Calculated properties

Ru2Ba3NaO9 [P-3m1], neutral C_i center, 30-atom cell, from the pure elements / PET-OMat-S (machine-learned potential) / E_f: 0.75 eV
CsRbPtC2 [P3m1], neutral C interstitial, 30-atom cell, from the pure elements / r2SCAN+rVV10 (remark: doubtful) / E_f: 2.84 eV
Zr4Sb2AsP [P-3m1], neutral V_Sb center, 32-atom cell, from the pure elements / r2SCAN+SOC (remark: doubtful: it includes the strain energy of another functional's geometry) / E_f: 3.54 eV
SnGe7SeTe7 [P1], neutral Se-on-Ge antisite (site 7 of 7), 32-atom cell, from the pure elements / PET-OMAD-S (machine-learned potential) / E_f: 0.75 eV